Calculated properties

[PBEsol ΔSCF on r²SCAN+rVV10 geometries] F-terminated m-HfO2(-111) (18.3 F nm⁻²), N atom (bonded to H and 2 C, and to Hf of the surface) of intact adsorbed HNMe2, adsorbate coverage of 0.76 per nm² (remark: its lab check passed, but had no case like this; the surface is metastable, as it has a lower form; a bond of the surface opens): E_B(N 1s) (adsorbate-free surface E_vac = 0, calibrated to one experimental line) = 406.19 eV
[harmonic transition-state theory on r²SCAN+rVV10//rev-vdW-DF2] reaction Ir(EtCp)(cod)* → Ir(cyclo[C(CHCH3)CHCHCHCH])(cod)* + H* on Ir(211) precovered with 7.7 CO per nm², 1.82 nm² cell, cod: 1,5-cyclooctadiene (remark: the same calculation in rev-vdW-DF2 missed its lab check on clean surfaces' barriers; any barrier to entering the layer is left out; may be too fast, as any rise to the separated fragments isn't counted): base-10 logarithm of the reaction probability per incident gas molecule at 300 °C, if not blocked by the layer = 0.0